First-principles data

| Formula | Symmetry | System | Method | Remark | Result |
|---|---|---|---|---|---|
| RhCuAl2 | P4/mmm | (110) surface, 8.4 Å film | rVV10 | - | DOS near E_F (about ±0.2 eV) 0.434 states/eV per atom |
| Ni2CuSn | Ama2, no. 40 | (100)-oriented surface, 8.6 Å thick | RPBE | - | DOS near E_F (about ±0.2 eV) 0.731 states/eV per atom |
| FeSe | P4/nmm, no. 129 | sheet, N = 2 layers | DFT-LDA | doubtful | DOS near E_F (about ±0.2 eV) 0.733 states/eV per atom |
| Au2InSn | Pmn21 | (100) surface, 6.1 Å film | DFT (PBE) | doubtful | DOS near E_F (about ±0.2 eV) 0.324 states/eV per atom |
| LaPdGa3 | I-4m2, no. 119 | - | vdW-DF-cx | - | DOS near E_F (about ±0.2 eV) 0.411 states/eV per atom |
| BaAgNiP2 | I-4m2 | (100) surface, 8.2 Å film | DFT-LDA | - | DOS near E_F (about ±0.2 eV) 0.613 states/eV per atom |
| AlB2-type CrB2 | P6/mmm | (11-20) surface, 5.9 Å film | DFT-LDA | - | DOS near E_F (about ±0.2 eV) 0.424 states/eV per atom; degree of spin polarisation around E_F -6.81 %; largest local spin magnetic moment μ_spin 0.700 Bohr magnetons |
| InGaBi2 | P-4m2, no. 115 | (001)-oriented surface, 14.4 Å thick | DFT (PBEsol) | doubtful | DOS near E_F (about ±0.2 eV) 0.286 states/eV per atom |
| WPb2 | P6_222, no. 180 | (0001)-oriented surface, 10.1 Å thick | DFT (PBE) | - | DOS near E_F (about ±0.2 eV) 0.926 states/eV per atom |
| PdNiGe2 | P21/m | (010) surface, 3.6 Å film | DFT (PBE) | - | DOS near E_F (about ±0.2 eV) 0.622 states/eV per atom |
| Hf2Ti2NbN5 | Imm2, no. 44 | (010)-oriented surface, 6.6 Å thick | r2SCAN meta-GGA | - | DOS near E_F (about ±0.2 eV) 0.419 states/eV per atom |
| Zr2CN | R-3m, no. 166 | (10-10)-oriented surface, 4.7 Å thick | r2SCAN meta-GGA | - | DOS near E_F (about ±0.2 eV) 0.516 states/eV per atom |
| MgNi2Ga | Fm-3m, no. 225 | (110)-oriented surface, 4.1 Å thick | r2SCAN meta-GGA | - | DOS near E_F (about ±0.2 eV) 0.534 states/eV per atom |
| CaN2 | - | (100) film, thickness ~9 Å, Sr replacing the outermost Ca atoms | DFT (PBE) | - | DOS near E_F (about ±0.2 eV) 0.625 states/eV per atom |
| GeSi4C | P3m1, no. 156 | (11-20)-oriented surface, 7.2 Å thick | r2SCAN meta-GGA | - | DOS near E_F (about ±0.2 eV) 0.203 states/eV per atom |
| LaIr2As2 | P4/nmm | (100) surface, 6.5 Å film | DFT (PBE) | doubtful | DOS near E_F (about ±0.2 eV) 0.575 states/eV per atom |
| CeZnSbO | P4/nmm, no. 129 | (100)-oriented surface, 4.1 Å thick | DFT (PBEsol) | doubtful | DOS near E_F (about ±0.2 eV) 1.669 states/eV per atom |
| ScAgGe | - | (10-10) film, about 8 Å thick, orientation given in the ordered crystal's axes, with cadmium in place of the outermost silver | DFT (PBEsol) | - | DOS near E_F (about ±0.2 eV) 0.716 states/eV per atom |
| GeSb2Se2Te2 | R-3m, no. 166 | (10-11)-oriented surface, 7.1 Å thick | r2SCAN meta-GGA | - | DOS near E_F (about ±0.2 eV) 0.364 states/eV per atom |
| Li | Fm-3m, no. 225 | (110)-oriented surface, 7.6 Å thick | r2SCAN meta-GGA | - | DOS near E_F (about ±0.2 eV) 0.442 states/eV per atom |
| corundum-type Ti2O3 | R-3c | (0001) surface, 6.9 Å film | DFT (PBEsol) | - | DOS near E_F (about ±0.2 eV) 1.207 states/eV per atom |
| Ti2HfCN2 | Imm2 | (010) surface, 8.7 Å film | DFT-LDA | - | DOS near E_F (about ±0.2 eV) 0.296 states/eV per atom |
| LaRhGe3 | I4mm, no. 107 | (100)-oriented surface, 4.4 Å thick | DFT-LDA | - | DOS near E_F (about ±0.2 eV) 0.704 states/eV per atom |
| AuGa | - | (001) film, thickness ~13 Å, Sn replacing the outermost Ga atoms | DFT (PBE) | - | DOS near E_F (about ±0.2 eV) 0.436 states/eV per atom |
| Ag3Sn | Pmmn, no. 59 | (100)-oriented surface, 9.6 Å thick | revPBE | - | DOS near E_F (about ±0.2 eV) 0.270 states/eV per atom |
| tetragonal WSi2 | I4/mmm, no. 139 | (001)-oriented surface, 15.6 Å thick | BLYP | - | DOS near E_F (about ±0.2 eV) 0.328 states/eV per atom |
| InAlBi2 | Amm2, no. 38 | (010)-oriented surface, 9.1 Å thick | PBE+D3(BJ) | - | DOS near E_F (about ±0.2 eV) 0.630 states/eV per atom |
| NbWMo | Fmm2, no. 42 | (010)-oriented surface, 6.8 Å thick | DFT (PBE) | - | DOS near E_F (about ±0.2 eV) 1.144 states/eV per atom |
| fluorite-type AuIn2 | - | (111)-oriented surface, 15.1 Å thick | r2SCAN meta-GGA | - | DOS near E_F (about ±0.2 eV) 0.395 states/eV per atom |
| CrB-type SrSi | - | - | r²SCAN+rVV10 | - | DOS near E_F (about ±0.2 eV) 0.320 states/eV per atom |
| L10 NiFe | - | (110)-oriented surface, 8.9 Å thick | DFT (PBE) | doubtful: the k-mesh, or the interpolation on it, may be too coarse | DOS near E_F (about ±0.2 eV) 0.854 states/eV per atom; degree of spin polarisation around E_F -70.40 % |
| NbW2S6 | Cm, no. 8 | sheet, 1 layer thick | DFT-LDA | - | DOS near E_F (about ±0.2 eV) 0.388 states/eV per atom |